Calculated properties

- monoclinic S4Sn3 in C2/m, aluminum at an interstitial site (Al_{i}): a hydrogen-like model (on r2SCAN+rVV10's band mass) (remark: a hydrogen-like estimate) defect's donor level, below the conduction-band bottom 0.00 eV
- orthorhombic O8SnTi3 in Immm, substitutional iron impurity at the tin site (Fe_{Sn}): r2SCAN, against HSE06's band edges defect's donor level, below the conduction-band bottom 2.34 eV, defect's acceptor level, above the valence-band top 1.19 eV, defect's deepest level, from the nearer band edge 1.19 eV